{"formula": "trigonal Ti₉In₃O₂", "sg": "P3̄m1", "case": "neutral In on the Ti site (13-fold site), 28-atom supercell", "xc": "HSE06", "electronic DOS in a window of about ±0.4 eV centered on the Fermi energy [states/eV per atom]": 0.572}
{"formula": "CuGaSi2O6", "sg": "R3", "xc": "PBEsol", "computed width of the largest electronic gap close to EF [eV]": 0.930, "computed energy gap between occupied and unoccupied states [eV]": 0.330}
{"formula": "(001)-oriented tetragonal Y₄Ge₂N surface", "sg": "I4/mmm", "case": "15.1 Å slab", "xc": "HSE06", "computed bandgap [eV]": 0.00}
{"formula": "(100)-oriented monoclinic Cd₂Zn₃S₅ surface", "sg": "C2", "case": "17.6 Å slab", "xc": "vdW-DF3-opt2", "remark": "doubtful: it includes the strain energy of another functional's geometry", "specific surface energy [J m⁻²]": 0.94}
{"formula": "(101̄0)-oriented hexagonal CaZnIn surface", "sg": "P6̄2m", "case": "18.8 Å slab", "xc": "r2SCAN", "specific surface energy [J m⁻²]": 0.78}
{"formula": "(112̄0)-oriented rhombohedral MgCd₃S₂Se₂ surface", "sg": "R3m", "case": "10.5 Å slab", "xc": "HSE03", "IP [eV]": 6.25}
{"formula": "orthorhombic MoSSe", "sg": "Pmma", "xc": "HSEsol", "computed direct band gap [eV]": 1.809}
{"formula": "monoclinic HfTe₃", "sg": "P2₁/m", "case": "Bi incorporated on the Hf sublattice, 1/8 substitution", "xc": "r2SCAN+rVV10", "electronic DOS in a window of about ±0.4 eV centered on the Fermi energy [states/eV per atom]": 0.322}
{"formula": "rhombohedral Ti₂InN", "sg": "R3̄m", "case": "Ga incorporated on the In sublattice, 1/7 substitution", "xc": "r2SCAN+SOC", "substitutional energy [eV]": -0.27}
{"formula": "(101̄1)-oriented hcp Ni surface", "case": "9.4 Å slab", "xc": "vdW-DF2", "specific surface energy [J m⁻²]": 1.88, "observed": "Ni (Fm-3m): mean surface energy = 1.86 J/m²"}
{"formula": "tetragonal TiRhCu", "sg": "I4mm", "case": "neutral O interstitial defect, 27-atom supercell", "xc": "TASK", "electronic DOS in a window of about ±0.4 eV centered on the Fermi energy [states/eV per atom]": 0.499}
{"formula": "Fe2CoNiGe8", "sg": "Immm", "xc": "PBEsol", "electronic DOS in a window of about ±0.4 eV centered on the Fermi energy [states/eV per atom]": 0.396, "spin polarization ratio near the Fermi energy [%]": 20.29, "shear modulus (VRH average) [GPa]": 54.97, "Hill-averaged Young's modulus [GPa]": 143.2, "highest zone-center phonon frequency of the computed cell [1/cm]": 345.6, "max. atomic spin moment ms [μB]": 0.627}
{"formula": "hexagonal Hf₆CrSn₂", "sg": "P6̄2m", "xc": "r2SCAN", "electronic DOS in a window of about ±0.4 eV centered on the Fermi energy [states/eV per atom]": 0.802}
{"formula": "(010)-oriented orthorhombic Mg₃Zn₃Ga₂ surface", "sg": "Cmcm", "case": "10.2 Å slab", "xc": "N12", "computed bandgap [eV]": 0.00}
{"formula": "cubic ZrAuZn₂", "sg": "F4̄3m", "case": "Al incorporated on the Zn sublattice (next to 4 Au and 4 Zn), 1/16 substitution", "xc": "PBEsol", "electronic DOS in a window of about ±0.4 eV centered on the Fermi energy [states/eV per atom]": 0.356}
{"formula": "(101̄0)-oriented hexagonal MoCo₅ surface", "sg": "P6̄2m", "case": "7.5 Å slab", "xc": "HSEsol", "computed bandgap [eV]": 0.00}
{"formula": "monoclinic WSe₃O₁₂", "sg": "C2", "xc": "r2SCAN", "V/N [Å^3/atom]": 9.7}
{"formula": "MnAsS₄", "case": "neutral As on the S site (next to 1 As and 2 Mn) in a sheet, 36-atom supercell", "xc": "HSE06", "remark": "doubtful", "workfunction [eV]": 5.66}
{"formula": "cubic PtAg₃", "sg": "Pm3̄m", "case": "Mo incorporated on the Pt sublattice, doped with 25% molybdenum", "xc": "r2SCAN", "cell length a [Å]": 4.077, "mean distance between the dopant and its 12 nearest neighbours [Å]": 2.903, "lattice volume change on a per-atom basis [%]": 1.881}
{"formula": "orthorhombic Ti₂TaNbC₄", "sg": "Pmmm", "case": "neutral vacancy on the C sublattice (next to 2 Nb, 2 Ta and 2 Ti), 32-atom supercell", "xc": "r2SCAN+SOC", "electronic DOS in a window of about ±0.4 eV centered on the Fermi energy [states/eV per atom]": 0.283}
{"formula": "rhombohedral Ca₃Ni₈In", "sg": "R3m", "case": "Mn incorporated on the Ni sublattice (site 3 of 4), doped with 12.5% manganese", "xc": "HISS", "electronic DOS in a window of about ±0.4 eV centered on the Fermi energy [states/eV per atom]": 0.253, "spin polarization ratio near the Fermi energy [%]": 12.05, "total spin magnetic moment of the cell [μB]": 8.279, "max. atomic spin moment ms [μB]": 4.144}
{"formula": "tetragonal CrFeRh₁₄", "sg": "P4/mmm", "case": "neutral Fe on the Rh site (site 2 of 5), relative to the pure elements, supercell of 32 atoms", "xc": "r2SCAN+rVV10", "remark": "doubtful: it includes the strain energy of another functional's geometry", "energy of formation [eV]": -0.38}
{"formula": "(001)-oriented tetragonal Pt₈Te surface", "sg": "I4/mmm", "case": "7.9 Å slab", "xc": "r2SCAN+SOC", "remark": "doubtful: it includes the strain energy of another functional's geometry", "specific surface energy [J m⁻²]": 1.58}
{"formula": "NaCl-type GaN", "case": "Te incorporated on the Ga sublattice, 1/16 substitution", "xc": "r2SCAN", "cell length a [Å]": 4.290, "mean distance between the dopant and its 6 nearest neighbours [Å]": 2.228, "lattice volume change on a per-atom basis [%]": 5.292}